DFT results

At the PBEsol level, tetragonal Pt$_2$AgGa in I4/mmm, No. 139 (remark: doubtful: the cell is unstable against strain in DFT) shows a stiffness matrix element C11 of 203.9 GPa, a stiffness matrix element C12 of 226.2 GPa, a stiffness matrix element C13 of 178.8 GPa, a stiffness matrix element C33 of 247.4 GPa and a stiffness matrix element C44 of 59.69 GPa.

At the PBEsol level, tetragonal AuCoP in P4/nmm, No. 129 (remark: doubtful: the cell is unstable against strain in DFT) shows a stiffness matrix element C11 of 19.77 GPa, a stiffness matrix element C12 of 308.1 GPa, a stiffness matrix element C13 of 160.7 GPa, a stiffness matrix element C33 of 256.5 GPa and a stiffness matrix element C44 of -68.47 GPa.

According to PBEsol, tetragonal ordered Sn$_{0.5}$Ge$_{0.5}$As in I$\bar{4}$2d, No. 122 (remark: doubtful: the cell is unstable against strain in DFT) has a stiffness matrix element C11 of 101.0 GPa, a stiffness matrix element C12 of 66.36 GPa, a stiffness matrix element C13 of 33.65 GPa, a stiffness matrix element C33 of 26.80 GPa and a stiffness matrix element C44 of 11.60 GPa.

At the PBEsol level, trigonal Al$_3$BN$_3$Sb in P3m1, No. 156 (remark: doubtful: the cell is unstable against strain in DFT) shows a stiffness matrix element C11 of 259.3 GPa, a stiffness matrix element C12 of 146.6 GPa, a stiffness matrix element C13 of 11.90 GPa, a stiffness matrix element C33 of 92.34 GPa and a stiffness matrix element C44 of -63.38 GPa.

At the PBEsol level, Li4CuSi in P4/mmm (remark: doubtful: the cell is unstable against strain in DFT) shows a stiffness matrix element C11 of 6.53 GPa, a stiffness matrix element C12 of 43.44 GPa, a stiffness matrix element C13 of 20.86 GPa, a stiffness matrix element C33 of 32.05 GPa and a stiffness matrix element C44 of 8.09 GPa.

According to PET-OMat-S (machine-learned potential), tetragonal LaTi$_5$Al$_4$ in P4/mmm, No. 123 (remark: doubtful: the cell is unstable against strain in DFT) has a stiffness matrix element C11 of 34.61 GPa, a stiffness matrix element C12 of 116.8 GPa, a stiffness matrix element C13 of 63.86 GPa, a stiffness matrix element C33 of 106.0 GPa and a stiffness matrix element C44 of 52.51 GPa.

According to PET-OMAD-S (machine-learned potential), trigonal Ti$_2$CN$_4$ in P$\bar{3}$m1, No. 164 has a stiffness matrix element C11 of 217.2 GPa, a stiffness matrix element C12 of 183.2 GPa, a stiffness matrix element C13 of 132.4 GPa, a stiffness matrix element C33 of 343.8 GPa and a stiffness matrix element C44 of -11.15 GPa.

At the PET-MAD-S 1.6 (machine-learned potential) level, cubic TiIrZn$_2$ in F$\bar{4}$3m, No. 216 shows a stiffness matrix element C11 of 151.9 GPa, a stiffness matrix element C12 of 155.4 GPa and a stiffness matrix element C44 of 70.32 GPa.

According to PBEsol, rhombohedral HfSiCSn in R3m, No. 160 (remark: doubtful: the cell is unstable against strain in DFT) has a stiffness matrix element C11 of 145.7 GPa, a stiffness matrix element C12 of 82.33 GPa, a stiffness matrix element C13 of 49.41 GPa, a stiffness matrix element C33 of 285.0 GPa and a stiffness matrix element C44 of -241.6 GPa.

At the PBEsol level, cubic Li$_2$AuBr in Fm$\bar{3}$m, No. 225 shows a stiffness matrix element C11 of 85.55 GPa, a stiffness matrix element C12 of 6.35 GPa and a stiffness matrix element C44 of -0.17 GPa.

At the PET-OMat-S (machine-learned potential) level, tetragonal BePbCd$_2$S$_4$ in I$\bar{4}$2m, No. 121 (remark: doubtful: the cell is unstable against strain in DFT) shows a stiffness matrix element C11 of 83.44 GPa, a stiffness matrix element C12 of 50.16 GPa, a stiffness matrix element C13 of 46.66 GPa, a stiffness matrix element C33 of 46.86 GPa and a stiffness matrix element C44 of 21.41 GPa.

According to PET-OMat-S (machine-learned potential), trigonal KInS$_2$ in P3m1, No. 156 (remark: doubtful: the cell is unstable against strain in DFT) has a stiffness matrix element C11 of 61.17 GPa, a stiffness matrix element C12 of 31.00 GPa, a stiffness matrix element C13 of 19.97 GPa, a stiffness matrix element C33 of 87.99 GPa and a stiffness matrix element C44 of -16.91 GPa.